Relaxed structures from a DFT study of In on P's site near the interface of Al2O3 on In-terminated InP(001)

They can include metastable forms and reference structures, such as a clean host or a free molecule. Learned potentials proposed many of the starting structures, and made any amorphous part.

A periodic cell (Al116H4In113O196P95, charge -1, net moment 1 μB), relaxed in HSE06:
524
Lattice="11.8136 11.8136 0 -11.8136 11.8136 0 0.3338 0.4991 31.6408" pbc="T T T"
In -5.363 5.727 0.018
In 0.399 12.029 0.024
O -3.913 10.803 0.089
O 7.817 10.955 0.143
In -11.294 11.954 0.089
H 4.449 13.541 0.057
In -2.826 3.087 0.174
In 2.771 3.373 0.25
In -0.315 6.367 0.171
In -0.562 18.607 0.194
In -5.674 11.878 0.448
In 5.91 12.096 0.36
In 3.096 14.842 0.579
In -2.861 9.239 0.935
In -8.812 9.15 1.015
In 8.86 9.388 0.967
In 2.933 9.178 1.079
P 4.564 4.78 1.571
In -1.293 16.385 1.55
P -1.493 4.681 1.699
P -4.347 13.619 1.692
P 4.677 16.524 1.671
P 1.579 1.737 1.824
P -4.47 7.487 1.789
P 7.42 7.482 1.782
P 7.487 13.582 1.751
P 1.374 7.447 1.875
P -1.148 10.759 1.909
P 10.686 10.807 1.926
P 1.566 13.376 1.93
P 1.429 19.309 1.866
P 4.651 10.636 2.052
P -7.198 10.676 2.057
In -5.839 15.1 3.136
In 0.047 3.222 3.192
In 3.1 6.098 3.219
In -2.832 12.142 3.199
In 3.072 17.878 3.213
In -2.931 6.102 3.276
In 9.016 12.148 3.264
In 6.046 15.063 3.25
In -2.803 17.973 3.33
In -5.809 9.004 3.388
In 6.05 8.976 3.356
In 0.061 9.114 3.369
In 3.062 12.056 3.444
In -8.776 12.187 3.39
In 0.113 14.91 3.367
In 0.138 20.965 3.37
P 1.583 4.645 4.7
P -4.281 10.576 4.711
P 7.548 10.572 4.719
P -4.36 16.486 4.743
P -1.388 1.809 4.79
P -4.349 4.667 4.823
P -7.356 7.573 4.79
P -1.431 7.581 4.762
P 4.483 7.587 4.791
P -10.191 10.621 4.833
P -1.414 13.506 4.843
P -7.223 13.635 4.761
P 4.596 13.577 4.786
P 1.642 16.427 4.771
P -1.362 19.481 4.815
P 1.594 10.524 4.861
In 0.084 0.285 6.228
In 3.046 3.213 6.228
In 0.111 6.129 6.19
In 5.999 6.122 6.234
In -2.866 9.099 6.229
In 6.049 12.033 6.205
In -5.78 12.057 6.179
In -2.888 15.023 6.231
In 0.138 17.945 6.195
In -2.863 3.216 6.29
In -5.835 6.145 6.262
In -8.759 9.107 6.276
In 3.063 9.071 6.303
In 8.975 9.133 6.262
In 0.075 12.021 6.262
In 3.095 14.999 6.274
P 1.575 1.739 7.716
P -1.364 4.692 7.728
P 4.511 4.674 7.726
P -4.352 7.638 7.717
P 1.555 7.594 7.729
P 7.471 7.636 7.699
P -1.398 10.545 7.737
P -7.263 10.6 7.704
P 4.554 10.582 7.718
P 10.442 10.614 7.728
P -4.343 13.523 7.716
P 1.575 13.519 7.712
P 7.483 13.516 7.735
P -1.374 16.494 7.688
P 1.568 19.435 7.724
P 4.536 16.483 7.76
In 0.095 3.199 9.194
In 3.039 6.134 9.193
In -2.858 6.167 9.173
In -5.821 9.113 9.189
In 0.075 9.074 9.191
In 6.003 9.094 9.19
In -2.866 12.046 9.181
In 3.047 12.045 9.177
In -8.767 12.058 9.169
In 8.962 12.057 9.208
In -5.823 15.002 9.174
In 0.086 15.002 9.161
In 6.011 15 9.201
In -2.85 17.973 9.151
In 3.041 17.961 9.189
In 0.082 20.917 9.174
P -10.269 10.592 10.649
P 1.541 10.578 10.649
P -4.335 16.501 10.632
P -1.374 1.719 10.68
P -4.328 4.689 10.657
P 1.547 4.691 10.677
P -7.286 7.61 10.664
P -1.389 7.61 10.687
P 4.527 7.601 10.663
P -4.341 10.574 10.669
P 7.478 10.569 10.669
P -7.306 13.541 10.657
P -1.381 13.522 10.654
P 4.509 13.534 10.66
P 1.538 16.501 10.65
P -1.385 19.434 10.66
In -2.848 3.222 12.115
In 3.021 3.205 12.11
In 6.019 6.142 12.144
In -5.799 6.15 12.15
In -2.881 9.082 12.131
In 2.995 9.061 12.074
In 8.939 9.076 12.127
In -5.805 12.081 12.111
In 6.011 12.075 12.112
In -2.854 15.03 12.09
In 3.013 15.022 12.095
In 2.994 20.882 12.073
In 0.076 6.142 12.175
In 0.071 12.04 12.153
In 11.892 12.043 12.167
In 0.075 17.959 12.153
P 4.486 10.547 13.482
P -7.327 10.55 13.483
P 1.528 1.78 13.606
P 4.513 4.657 13.593
P 1.543 7.644 13.642
P -1.44 10.558 13.623
P 10.374 10.555 13.623
P -4.329 13.586 13.57
P 1.522 13.593 13.593
P 7.482 13.583 13.575
P -1.395 16.465 13.63
P 4.505 16.47 13.585
P 1.539 19.457 13.631
P -1.391 4.652 13.653
P -4.298 7.59 13.656
P -4.296 19.4 13.651
In -8.76 12.057 14.917
In 3.048 12.058 14.909
In 3.022 6.112 15.048
In -5.814 9.168 14.966
In 5.999 9.163 14.963
In 3.018 17.927 15.042
In -0.03 9.037 15.119
In -2.89 12.104 15.058
In 8.926 12.101 15.06
In -5.846 14.99 15.072
In 5.96 14.991 15.068
In -0.027 20.849 15.117
In 0.047 3.193 15.176
In -2.84 6.083 15.176
In 0.04 15.008 15.161
In -2.839 17.89 15.168
P 4.616 7.585 16.441
P 1.421 10.747 16.375
P 4.648 13.291 16.449
P 4.616 19.397 16.437
P 1.422 22.56 16.376
P -4.534 10.774 16.462
P 7.279 10.77 16.459
P -7.157 13.289 16.453
P 1.577 4.697 16.595
P -1.409 13.47 16.64
P 10.407 13.464 16.643
P -4.368 16.394 16.637
P 7.439 16.395 16.633
P 1.569 16.511 16.586
P -1.308 7.458 16.738
P -1.309 19.27 16.732
In 2.964 9.107 17.442
In 2.968 20.922 17.439
In -3.007 9.111 17.525
In 8.808 9.111 17.523
In 3.034 14.739 17.65
In -8.768 14.738 17.654
In -5.496 6.425 17.96
In 6.319 6.425 17.96
In 8.829 14.789 18.148
In 0.316 0.441 18.164
In 0.309 12.254 18.158
In -2.984 14.786 18.158
O 1.485 7.946 18.356
In 6.032 12.154 18.446
In 0.476 17.974 18.448
O 1.488 19.76 18.351
In 0.481 6.156 18.458
In -5.778 12.157 18.456
O -4.527 8.102 18.585
O 7.289 8.102 18.584
O 1.494 2.029 18.773
O 1.487 13.84 18.775
O -4.063 13.213 19.143
O 7.746 13.217 19.13
O -7.403 15.119 19.159
O 4.401 15.126 19.157
H -2.226 4.027 19.288
O -9.135 10.129 19.296
O 2.671 10.129 19.299
O -3.21 10.223 19.341
O 8.607 10.224 19.338
H -2.222 15.84 19.294
O 3.323 5.965 19.673
Al 1.296 8.993 19.739
O 4.301 12.482 19.745
O 3.321 17.787 19.676
Al 1.302 20.809 19.734
O -6.194 10.248 19.797
O 5.617 10.245 19.797
O -7.51 12.484 19.754
O 0.654 4.582 19.905
Al -4.695 9.284 19.904
Al 7.119 9.286 19.901
O 0.649 16.394 19.896
Al 4.55 4.809 20.004
O -0.41 9.333 19.988
Al 4.544 16.628 20.004
O -5.792 17.628 19.954
O 6.019 17.629 19.956
O -0.403 21.152 19.985
O -0.32 11.778 20.068
O 11.505 11.781 20.075
Al 1.087 2.908 20.233
Al 1.079 14.72 20.234
Al -1.745 10.635 20.314
Al 10.077 10.643 20.309
Al -7.855 10.836 20.316
Al 3.956 10.834 20.314
O -0.13 6.923 20.609
O -0.122 18.744 20.602
Al -7.467 14.032 20.746
Al 4.335 14.037 20.731
Al 7.923 13.23 20.938
O -0.44 2.453 20.999
Al -3.893 13.224 20.955
O -0.445 14.263 21.009
Al 3.027 6.784 21.145
O 2.231 8.313 21.09
O -5.602 13.983 21.122
O 6.206 13.993 21.11
Al 3.026 18.602 21.149
O 2.233 20.131 21.088
O 2.557 2.914 21.223
O 2.552 14.734 21.219
O -2.331 12.245 21.321
O 9.486 12.253 21.309
Al 0.379 5.477 21.392
O -4.708 8.218 21.366
O 7.11 8.215 21.363
Al 0.384 17.294 21.379
Al -5.666 6.701 21.529
Al 6.149 6.696 21.528
Al -0.891 8.313 21.481
Al -0.881 20.136 21.477
O -2.29 9.512 21.581
O -7.108 15.812 21.588
O 4.696 15.82 21.591
O -2.283 21.334 21.577
O -3.324 14.86 21.691
O 8.486 14.863 21.684
Al -0.486 12.582 21.767
Al 11.334 12.595 21.777
O -8.672 10.642 21.973
O 3.135 10.638 21.976
Al -1.603 3.237 22.121
O 2.046 5.627 22.13
O 4.487 6.878 22.127
O -4.552 11.955 22.14
O 7.26 11.955 22.11
Al -1.602 15.055 22.133
Al -5.164 15.469 22.122
Al 6.647 15.481 22.117
O 2.044 17.445 22.13
O 4.485 18.691 22.134
O -7.577 12.967 22.344
O 4.229 12.973 22.319
O -0.963 4.872 22.391
O -0.947 16.691 22.387
O -10.619 12.707 22.54
O 1.187 12.71 22.529
O -4.942 17.233 22.539
O 6.855 17.241 22.547
Al 3.009 4.056 22.587
O -2.006 7.364 22.617
Al 8.426 8.547 22.649
Al 2.11 9.24 22.616
Al 3.012 15.876 22.585
O -1.996 19.181 22.606
Al 2.119 21.063 22.61
Al -3.392 8.551 22.662
O 0.293 9.028 22.654
O 0.301 20.846 22.661
Al -5.904 12.872 22.82
Al 5.906 12.879 22.775
Al -2.908 11.517 23.008
Al 8.908 11.504 22.979
Al -9.005 12.123 22.991
Al 2.804 12.131 22.966
O -1.01 11.442 23.177
O 10.802 11.44 23.167
O -0.9 2.293 23.443
O -0.898 14.135 23.469
Al -1.663 5.997 23.644
O -5.363 14.476 23.571
O 6.439 14.475 23.555
Al -1.636 17.823 23.635
O 1.547 3.708 23.747
O 1.555 15.522 23.742
O 2.832 8.075 23.764
O -3.334 9.969 23.833
O 8.477 9.965 23.814
O 2.851 19.915 23.764
Al 0.969 2.026 23.944
O 4.087 4.72 23.872
Al 0.958 13.843 23.935
O 4.077 16.538 23.896
Al 3.755 6.531 23.965
O -4.264 7.693 24
Al -0.109 10.184 23.954
Al 3.776 18.369 23.97
O -4.246 19.492 23.996
Al -0.095 22.014 23.952
O -3.034 12.927 24.149
O 8.776 12.904 24.133
O 1.715 10.287 24.224
Al -4.643 17.806 24.238
O 1.731 22.131 24.209
Al -4.699 6.015 24.258
O -2.938 16.988 24.448
O -2.986 5.185 24.453
O 6.095 12.233 24.533
O -9.081 13.023 24.541
O 2.731 13.014 24.52
O -0.19 6.328 24.593
O -5.706 12.238 24.589
O -0.174 18.165 24.589
Al 1.103 5.086 24.85
O 5.259 6.822 24.838
Al -4.535 13.547 24.799
Al 7.275 13.528 24.76
Al 1.107 16.912 24.824
O 5.265 18.675 24.853
Al -1.591 13.488 25.127
Al 10.213 13.473 25.106
Al 2.313 8.919 25.233
Al 2.333 20.767 25.227
Al -3.713 8.943 25.268
Al 8.114 8.944 25.252
O 2.522 17.811 25.339
O 0.185 1.448 25.407
O 2.535 5.941 25.358
O -0.914 9.515 25.364
O 0.198 13.247 25.401
Al 4.95 16.291 25.411
Al -6.831 16.355 25.385
O 6.675 16.549 25.411
O -5.089 16.569 25.421
O -0.894 21.374 25.377
O 6.287 9.545 25.523
O -5.518 9.56 25.585
O -2.461 7.564 25.771
O -2.432 19.4 25.76
Al -3.403 4.124 25.909
Al -0.548 7.731 25.874
Al -3.336 15.953 25.931
Al -0.527 19.567 25.875
O -1.69 3.335 25.992
Al 5.332 8.155 26.014
Al 6.042 11.224 25.983
Al 3.626 13.139 26.041
Al -6.471 8.165 26.071
Al -5.773 11.242 26.067
Al -8.169 13.199 26.06
O -7.252 14.767 26.125
O -1.627 15.163 26.055
O -4.006 14.311 26.232
O 7.751 14.29 26.207
O 4.483 14.731 26.18
O 3.649 8.696 26.339
O 0.979 4.262 26.427
O 1.156 8.278 26.368
O 1.014 16.108 26.408
O 1.164 20.145 26.36
O 3.657 20.57 26.352
O -2.123 12.279 26.473
O 9.669 12.296 26.483
O -7.283 11.817 26.743
O 4.526 11.751 26.677
O 8.498 9.757 26.828
Al -1.626 10.498 26.836
Al 10.202 10.543 26.829
O -3.301 9.722 26.863
Al 0.712 0.992 26.982
O 4.432 5.321 26.985
Al 0.663 12.734 26.97
O 4.399 17.102 26.989
Al 2.557 5.057 27.117
O 0.197 11.099 27.124
Al 2.532 17.023 27.063
Al -0.455 3.596 27.239
O -0.805 6.487 27.198
O 6.472 7.507 27.245
O -0.796 18.317 27.214
O 0.223 23.003 27.19
Al -2.571 6.618 27.251
O -5.33 7.419 27.254
O 2.331 13.115 27.297
O -9.462 13.247 27.302
Al -0.363 15.409 27.305
Al -2.56 18.481 27.259
O 6.895 12.044 27.353
O -4.917 12.099 27.408
O -3.301 5.044 27.454
O -3.243 16.886 27.467
Al -3.416 13.104 27.607
Al 8.355 13.103 27.587
Al 2.549 8.019 27.723
Al 2.536 19.951 27.747
Al 4.631 15.371 27.946
Al -7.064 15.46 27.884
O -0.32 1.999 28.032
O -0.291 13.78 28.045
O 1.865 6.386 28.083
O 1.84 18.315 28.09
Al -4.199 8.858 28.241
Al 7.535 8.944 28.193
O 3.013 3.78 28.345
Al 5.499 6.342 28.265
O -1.066 9.367 28.331
Al 5.458 18.106 28.269
O -1.085 21.327 28.328
O 2.893 15.748 28.381
O 4.097 7.519 28.543
Al 5.402 11.912 28.499
Al -6.451 12.184 28.548
O 4.093 19.359 28.516
Al 0.215 6.124 28.556
O -5.765 9.658 28.618
O 5.914 9.767 28.581
Al 0.386 10.249 28.632
O 4.708 13.751 28.637
O -6.97 13.897 28.629
O -5.736 16.458 28.626
Al 0.199 18.014 28.608
O -3.066 19.387 28.619
O -3.036 7.462 28.667
O 8.4 14.487 28.733
O 5.995 16.375 28.673
Al 0.358 22.213 28.732
O -0.168 4.42 28.821
O 1.926 9.386 28.843
O -3.346 14.49 28.776
O 1.945 21.368 28.847
Al 3.057 13.195 28.931
Al -8.788 13.731 28.938
Al -4.021 16.068 28.919
Al 7.75 16.053 28.921
O 0.15 16.245 28.879
O -2.599 12.085 28.98
O 9.195 12.184 29.056
O 3.71 11.593 29.255
O -8.15 11.947 29.332
Al -1.08 12.871 29.396
Al 10.669 13.046 29.426
Al -6.689 8.534 29.56
Al 5.096 8.557 29.573
Al -1.922 20.378 29.584
Al -1.848 8.404 29.655
O -3.362 9.549 29.72
O 8.335 9.647 29.674
Al 1.671 15.579 29.697
O -0.375 7.113 29.805
O 0.122 11.583 29.75
O -0.475 19.06 29.771
O -5.784 7.049 29.944
O 6.097 7.133 29.918
O -0.019 23.536 29.888
Al 2.884 10.313 30.036
Al -8.826 10.513 29.973
Al -3.775 11.213 29.978
Al 8.023 11.309 30.045
O -5.372 12.036 30.025
O 6.416 12.061 29.991
O 1.702 2.144 30.138
O 1.935 13.851 30.086
Al 0.559 3.505 30.188
O -3.761 4.812 30.624
O -3.768 16.62 30.596
O -0.933 2.513 30.718
O -7.682 9.369 30.696
O 4.058 9.23 30.777
H -7.58 14.915 30.817
O -1.013 13.704 30.916
O 2.144 16.443 31.093
O 1.278 4.748 31.202
O -1.438 20.719 31.264
O -1.462 8.471 31.403
O -9.689 10.862 31.452
O 2.087 10.879 31.476
In -2.351 15.201 31.574
In -4.989 18.026 31.62
